Simulation summary

At the r²SCAN+rVV10 level, BiMnSe2 in R-3m shows a DOS at the Fermi level (SOC included) of 0.42 per eV per atom. At the r²SCAN+rVV10 level, Te4Ti2Zr in C2/m shows a calculated band gap of 0.00 eV. According to r2SCAN meta-GGA, Ga4La2Y3 in P21/c has a ⟨q_Bader⟩(La) of 1.33 e, a ⟨q_Bader⟩(Y) of 1.51 e and a ⟨q_Bader⟩(Ga) of -1.79 e. At the r²SCAN+rVV10 level, C12H12BrIO2 in P-1 shows an electron effective mass along a direction 12° from [1−1−1] of 5.4 m_0, a me* (13° from a*) of 12 m_0 and an electron effective mass along a direction 15° from [01−1] of 30 m_0.